DFT results

InAl$_{3}$AsBi$_{3}$ (space group No. 38), on the lattice of InAl3AsSb3 by r2SCAN meta-GGA => average nearest-neighbour interatomic distance 2.579 Å, mean distance between the bismuth site and the 4 closest atoms 2.704 Å
magnesium zinc oxide (MgZn$_{2}$O$_{3}$) (space group No. 119), -2.25% biaxial strain in the (110) plane, other dimensions held by r2SCAN meta-GGA => average nearest-neighbour interatomic distance 1.940 Å, shortest center-to-vertex distance in the Mg coordination polyhedron 1.930 Å, d$_{max}$ from Mg to its first coordination shell 1.930 Å
SnC (space group P42/mnm), +1% uniaxial strain along [001], other dimensions held by r2SCAN meta-GGA => average nearest-neighbour interatomic distance 2.168 Å, shortest center-to-vertex distance in the C coordination polyhedron 2.168 Å, d$_{max}$ from C to its first coordination shell 2.220 Å
PbFCl-type BaFCl, +1.2% shear strain between [001] and [110] by r2SCAN meta-GGA => average nearest-neighbour interatomic distance 2.840 Å, shortest center-to-vertex distance in the Cl coordination polyhedron 3.226 Å, d$_{max}$ from Cl to its first coordination shell 3.369 Å
Ge3SeTe2 (space group P3m1), +2.4% biaxial strain in the (0001) plane, other dimensions held by HSE06 hybrid DFT => average nearest-neighbour interatomic distance 2.789 Å, shortest center-to-vertex distance in the Se coordination polyhedron 2.709 Å, d$_{max}$ from Se to its first coordination shell 3.212 Å
4H-zinc sulphide (space group No. 186), +3.6% biaxial strain in the (0001) plane, other dimensions held by DFT (PBEsol) => average nearest-neighbour interatomic distance 2.357 Å, shortest center-to-vertex distance in the S coordination polyhedron 2.355 Å, d$_{max}$ from S to its first coordination shell 2.385 Å
silver mercury gallium fluoride (Ag$_{2}$HgGaF$_{6}$) (space group No. 12) by r2SCAN meta-GGA (remark: doubtful: two programs disagree under PBEsol) => average nearest-neighbour interatomic distance 2.032 Å
CsKIn2Pb2 (space group P4mm), +2.25% shear strain between [100] and [001] by r2SCAN meta-GGA => average nearest-neighbour interatomic distance 3.308 Å, shortest center-to-vertex distance in the In coordination polyhedron 3.094 Å, d$_{max}$ from In to its first coordination shell 3.140 Å
magnesium mercury zinc selenide (MgHgZn$_{2}$Se$_{4}$) (space group No. 115), -4.5% biaxial strain in the (001) plane, other dimensions held by HSE06 hybrid DFT => average nearest-neighbour interatomic distance 2.440 Å, shortest center-to-vertex distance in the Mg coordination polyhedron 2.490 Å, d$_{max}$ from Mg to its first coordination shell 2.490 Å
Sr-Al compound SrAl$_{5}$ (space group No. 216), on the lattice of SrMg5 by DFT (PBEsol) => average nearest-neighbour interatomic distance 3.201 Å, mean first-shell distance at the Al site 3.277 Å
Ti$_{4}$CAs$_{2}$N (space group No. 164), on the lattice of Ti4CSb2N by r2SCAN meta-GGA => average nearest-neighbour interatomic distance 2.338 Å, mean distance between the arsenic site and the 12 closest atoms 3.024 Å
CdZnS2 (space group P3m1), +2% biaxial strain in the (0001) plane, other dimensions held by r2SCAN meta-GGA => average nearest-neighbour interatomic distance 2.414 Å, shortest center-to-vertex distance in the Zn coordination polyhedron 2.343 Å, d$_{max}$ from Zn to its first coordination shell 2.438 Å